Calculated properties

Compound	Space group	Case	Theory	Remark	Result	experimental value
MnAu<sub>4</sub>Zn<sub>3</sub>	#139	-	DFT-PBEsol	-	unit cell dimension a 4.470 Å; unit-cell edge length c 12.32 Å; density 14.02 g/cm³; average nearest-neighbor distance ⟨d<sub>NN</sub>⟩ 2.702 Å	-
La<sub>2</sub>AlSi	#38	-1.5% equibiaxial strain in (010)	DFT-r2SCAN	-	atomic volume 27.0 A^3/atom	-
SrY<sub>4</sub>Se<sub>5</sub>	#166	+2.25% shear deformation between [0001] and [1-100]	DFT-PBEsol	-	average DOS within approximately ±0.2 eV of the Fermi level 0.388 states/eV per atom; strain energy E<sub>s</sub> 2.473 meV atom⁻¹; shearing stress (τ) 1.460 GPa	-
zinc-blende MnTe	-	-1.5% equibiaxial strain in (111)	DFT (LDA)	-	strain energy E<sub>s</sub> 2.303 meV atom⁻¹; mean in-plane stress σ<sub>∥</sub> (positive = tensile) -0.772 GPa	-
Sb<sub>7</sub>GaP<sub>2</sub>As<sub>6</sub>	#25	same cell size and shape as In<sub>7</sub>GaP<sub>2</sub>As<sub>6</sub>	DFT-HSE06	-	theoretical band gap E<sub>g</sub> 0.00 eV	-
PdSiTe	#29	+1% equibiaxial strain in (100)	DFT-HSE06	-	theoretical band gap E<sub>g</sub> 0.00 eV	-
Na<sub>3</sub>CrI<sub>6</sub>	#163	-	DFT-r2SCAN	without LO-TO splitting	highest optical phonon frequency at Γ 224 1/cm	-
RbSrSb	P63/mmc	-	MACE-MPA-0 (machine-learned potential)	-	E<sub>form</sub> -0.72 eV atom⁻¹	-
HgTe	#194	-	DFT-HSE06	-	average DOS within approximately ±0.2 eV of the Fermi level 0.426 states/eV per atom; ⟨v<sub>F</sub>⟩ 3.128 10⁵ m/s	-
HfRu3C	Pm-3m	-1.6% biaxial strain in the (110) plane	DFT-PBEsol	-	atomic volume 12.9 A^3/atom	-
C<sub>5</sub>H<sub>10</sub>N<sub>2</sub>O<sub>5</sub>	#15	at p = 1 GPa	vdW-DF2	doubtful	hole effective mass (harmonic mean over directions) 7.620 m_0	-
Mg<sub>2</sub>TaO<sub>3</sub>	#164	-	WC	doubtful: it includes the strain energy of another functional's geometry	E<sub>form</sub> -2.33 eV atom⁻¹	-
CrRhPtPd	P4mm	-1.5% biaxial strain in the (100) plane	DFT-PBEsol	-	average DOS within approximately ±0.4 eV of the Fermi level 0.971 states/eV per atom; largest local magnetic moment (spin contribution) 1.285 μ_B; strain energy E<sub>s</sub> 9.763 meV atom⁻¹; mean in-plane stress σ<sub>∥</sub> (positive = tensile) -8.111 GPa	-
Co<sub>6</sub>Fe<sub>3</sub>Al<sub>2</sub>In	#71	-1.5% uniaxial strain parallel to [100]	DFT-HSE06	-	magnetization M 1.39 μB per atom	-
SbAs<sub>3</sub>Se<sub>2</sub>Te<sub>4</sub>	#6	-	BEEF-vdW	-	E<sub>form</sub> -0.07 eV atom⁻¹	-
Ni<sub>2</sub>CuAl<sub>5</sub>	#44	-	DFT-HSE06	-	theoretical band gap E<sub>g</sub> 0.00 eV	-
PuGa2	P6/mmm	-	WC	-	magnetization M 1.85 μB per atom	-
TaCoGe<sub>2</sub>	#129	same cell size and shape as HfCoGe<sub>2</sub>	DFT-PBEsol	-	bulk modulus B 134 GPa	-
AlSeF	#2	same cell size and shape as AlTeF	rev-vdW-DF2	-	bulk modulus B 7 GPa	-
In2GaAs3	C2/m	at 4 GPa	DFT-r2SCAN	-	average DOS within approximately ±0.4 eV of the Fermi level 0.263 states/eV per atom	-
Mg<sub>3</sub>SnSe<sub>2</sub>Te<sub>2</sub>	#160	-1.2% equibiaxial strain in (11-20)	DFT-r2SCAN	-	unit-cell edge length c 40.34 Å; density 5.090 g/cm³; average nearest-neighbor distance ⟨d<sub>NN</sub>⟩ 2.838 Å; distance from tellurium to the closest atom in its first coordination shell 2.892 Å; maximum distance from Te to its first-shell neighbors 3.105 Å; lattice strain Δd/d<sub>0</sub> of the (11-20) planes 0.923 %	-
Fe6Pt5Ni	Immm	-	SevenNet-0 (machine-learned potential)	without LO-TO splitting	highest optical phonon frequency at Γ 216 1/cm	-
Ta<sub>2</sub>W<sub>4</sub>C<sub>3</sub>N<sub>3</sub>	#156	-	DFT-r2SCAN	-	average DOS within approximately ±0.4 eV of the Fermi level 0.222 states/eV per atom; Hill shear modulus 244.2 GPa; E<sub>Hill</sub> 602.4 GPa; elastic stiffness constant C<sub>11</sub> 691.7 GPa; elastic stiffness constant C<sub>12</sub> 220.5 GPa; elastic stiffness constant C<sub>13</sub> 177.8 GPa	-
R-Nb<sub>2</sub>O<sub>5</sub>	-	+2.4% uniaxial strain parallel to [001]	DFT-PBEsol	-	electron effective mass m* 0.72 m_0	unstrained Nb2O5 (phase not stated): electron mass = 3 m_e (density-of-states)
RuIrNi<sub>3</sub>Al<sub>5</sub>	#99	-	DFT-PBEsol	-	atomic volume 12.4 A^3/atom	-
LuNiAl<sub>2</sub>	#63	-	DFT-r2SCAN	-	E<sub>form</sub> -0.69 eV atom⁻¹	-
RhAgPtAl5	P3m1	-	PBEsol+DMFT	-	maximum PM-phase persistent d-shell moment 0.029 μ_B; max. d-shell μ<sub>inst</sub> 1.081 μ_B; quasiparticle mass renormalisation 1.012	-
Co<sub>3</sub>Al<sub>2</sub>	#166	-	DFT-PBEsol	-	theoretical band gap E<sub>g</sub> 0.00 eV	-
Sc6C	P-31m	-	DFT-r2SCAN	doubtful	average nearest-neighbor distance ⟨d<sub>NN</sub>⟩ 2.261 Å	-
Li<sub>2</sub>CaAg<sub>2</sub>As<sub>2</sub>	#166	-0.75% uniaxial strain parallel to [0001]	DFT-PBEsol	-	atomic volume 18.0 A^3/atom	-
C4F6	R-3m	at 4.5 GPa	HSE06+D3	doubtful	hole effective mass (harmonic mean over directions) 4.877 m_0	-
Cu<sub>3</sub>SbTe<sub>4</sub>	#121	-	DFT-HSE06	-	average DOS within approximately ±0.2 eV of the Fermi level 0.112 states/eV per atom	-